Within SevenNet-0 (machine-learned potential), cubic Hf7Ta [Im-3m] (remark: doubtful: the cell and its end members may not have kept one structure) is found to have a ΔH_mix from the Im-3m end members Ta and Hf of 40.69 meV per atom.